Simulation summary

* Hf<sub>3</sub>ZrBi<sub>2</sub>P<sub>2</sub>(11-20) (P3m1), 3.8-Å-thick slab: PBEsol surface energy γ 1.2 J/m2
* Fr2Ni3Te4 (Fmmm), (110) surface, 11.4 Å film: HISS (remark: doubtful: it includes the strain energy of another functional's geometry) surface energy γ 0.6 J/m2